Computed values

Calculations on HCOOH adsorbed on clean Ru(0001) (simulation cell cross-section 1.01 nm²) with r2SCAN+rVV10 yield a shortest distance from the molecule's O to the surface's Ru of 2.16 Å, a largest relative O–H bond length change (elongation) in the adsorbed molecule of 4 % and a Bader charge of the adsorbate of -0.06 e.